When Sr₂Ca₂As₂O in Cmm2 ((100) biaxial strain, ε = +1%) is calculated with rev-vdW-DF2, the harmonic mean of the directional hole effective masses is 0.337 m_e. We ran r²SCAN on In₂Ga₃PSb₄ in R3m ((101̄0) biaxial strain, ε = -3%) (remark: doubtful: the k-mesh, or the interpolation on it, may be too coarse) and found that its N(E) within ~0.2 eV of E_F is 0.060 states/eV per atom. We ran GGA-PBE on SnWO₅ in Pmn2₁ (+0.8% uniaxial strain parallel to [001]) and found that its harmonic mean of the directional hole effective masses is 2.375 m_e, its strain energy E_s is 0.314 meV per atom and its uniaxial stress (tension positive) is 1.082 GPa. When M-yttrium niobate is calculated with GGA-PBE (remark: doubtful: it includes the strain energy of another functional's geometry), the total-energy difference E − E_P2/c is -4.78 meV per atom.